Calculated properties

Crystal, Case, Theory, Remark, "Nearest-neighbour distance dNN of W (neighbour: Te), charge +3 [angstrom]", Magnitude of the W displacement from its lattice site for defect charge +3 [angstrom], "Nearest-neighbour distance dNN of W (neighbour: Te), charge +2 [angstrom]", Magnitude of the W displacement from its lattice site for defect charge +2 [angstrom], "Nearest-neighbour distance dNN of W (neighbour: Te), charge +1 [angstrom]", Magnitude of the W displacement from its lattice site for defect charge +1 [angstrom]
monoclinic As2Te3, "W_As, Wyckoff position 4i, 6-fold coordinated by Te, average bond length 2.87 Å", HSE06, this charge state isn't settled, 2.51, 0.01, 2.66, 0.14, 2.73, 0.17